Simulation summary

Li2NiMn2O6 (Cmce) / r2SCAN+U (remark: has imaginary modes; without LO-TO splitting) / highest-frequency Γ mode without LO–TO splitting: 679 1/cm
Sc4V2O9 (P-3c1, No. 165) / r2SCAN+U / magnetic moment: 0.0 μB/atom
Sc3InS6 (R3, No. 146), at 600 K / r2SCAN meta-GGA / cutoff frequency for 50% of the phonon heat transport in 100 nm grains: 53 1/cm / cutoff frequency for 90% of the phonon heat transport in 100 nm grains: 196 1/cm
WMo3Te2Se2S4 (P3m1), at 600 K / r2SCAN+rVV10 / median velocity of phonons carrying heat along the worst-conducting direction: 1.4 km s⁻¹ / median phonon scattering time for heat-carrying modes in the direction of poorest heat conduction: 54 ps
SnNbS2 (P63/mmc, No. 194) / r2SCAN meta-GGA / rms vibrational amplitude of tin along a single axis at T = 0 K: 0.049 angstrom / rms vibrational amplitude of niobium along a single axis at T = 0 K: 0.033 angstrom / rms vibrational amplitude of sulfur along a single axis at T = 0 K: 0.046 angstrom
Pt2Sn3 (P63/mmc), at 300 K / r2SCAN meta-GGA / median mean free path of heat-carrying phonons: 13 nm / median phonon group velocity (heat-carrying modes): 1.6 km s⁻¹ / thermal-conductivity-weighted median phonon lifetime: 5.9 ps
chalcopyrite CuAlS2 (I-42d) / r2SCAN meta-GGA / Kurtz–Perry effective second-harmonic generation coefficient dKP: 4.61 pm/V / d_max for E(2ω) ∥ E(ω): 6.29 pm/V / Miller's delta: 0.037 pm/V
AlWO4 (C2/m, No. 12), conduction electrons / HSE06+SOC / Seebeck coefficient (1e+18 cm⁻³ doping, 900 K): -814 uV/K / Seebeck coefficient (1e+19 cm⁻³ doping, 900 K): -616 uV/K / Seebeck coefficient (1e+20 cm⁻³ doping, 900 K): -417 uV/K / Seebeck coefficient (1e+21 cm⁻³ doping, 900 K): -218 uV/K
KCuF3 (P4/mbm) / HSE06 hybrid DFT / high-frequency relative permittivity: 2.34 / index of refraction: 1.53 / birefringence: 0.023 / optical reflectivity at photon energies below Eg: 0.044 / electronic polarizability: 4.89 Å³ per formula unit
Al2SnO5 (Cmcm) / r2SCAN meta-GGA / NN Al–O separation: 1.81 angstrom / NN Sn–O separation: 1.97 angstrom
YMg2ZrAu4 (P4/mmm, No. 123) / PBEsol+SOC / (1/ρ)(dρ/dT) at 300 K: 0.34 % per K / resistivity ρ at T = 77 K: 8.6 μΩ-cm / 300 K resistivity of a 8 nm line along the most conductive of the three axes: 43 μΩ-cm / electronic mean free path λ at T = 300 K weighted by contribution to the current: 3.5 nm / Drude relaxation time at 300 K: 5.4 fs / electronic thermal conductivity LσT at 300 K (Wiedemann–Franz): 19 W/(m·K)
NbOI2 (C2) / r2SCAN+rVV10 / volume: 27 Å3/atom
Ba2AuAs (Fm-3m, No. 225), free holes / r2SCAN+SOC (remark: The undoped crystal's own electrons and holes change the coefficient by 10 μV/K or more up to 10¹⁸ per cm³ at 600 K and up to 10¹⁹ at 900 K, and the second set's often at heavier doping and lower temperature too. Those values hang on the gap, and on giving electrons and holes the same relaxation time. r2SCAN usually makes a gap too narrow. HSE06 gives these bands a gap of 0.86 eV) / maximum power factor per unit relaxation time (PF/τ) for Seebeck magnitudes ≥ 100 μV/K at 300 K: 29 ×10¹⁰ W/(m K² s)
Zr11VO24 (Pmm2, No. 25) / r2SCAN+U and HSE06 / frequency of the strongest IR mode: 463 1/cm / integrated intensity of the strongest infrared absorption band: 7968 km/mol / combined IR intensity of all vibrational modes: 46743 km/mol / max. polar LO freq.: 790 1/cm
Na2TeO3 (P21/c), at 300 K / r2SCAN meta-GGA / phononic part of the thermal conductivity for heat flow along the crystallographic a axis: 1.8 W/(m·K) / κL,b: 1.8 W/(m·K) / κph ∥ c: 1.9 W/(m·K)
filled skutterudite CeFe4P12 (Im-3, No. 204), free holes / r2SCAN+SOC (remark: The undoped crystal's own electrons and holes change the coefficient by 10 μV/K or more up to 10¹⁹ per cm³ at 600 K and up to 10²⁰ at 900 K, and the second set's often at heavier doping and lower temperature too. Those values hang on the gap, and on giving electrons and holes the same relaxation time. r2SCAN usually makes a gap too narrow) / Seebeck coefficient (1e+18 cm⁻³ doping, 300 K): 498 uV/K / Seebeck coefficient (1e+19 cm⁻³ doping, 300 K): 304 uV/K / Seebeck coefficient (1e+20 cm⁻³ doping, 300 K): 141 uV/K / Seebeck coefficient (1e+21 cm⁻³ doping, 300 K): 36 uV/K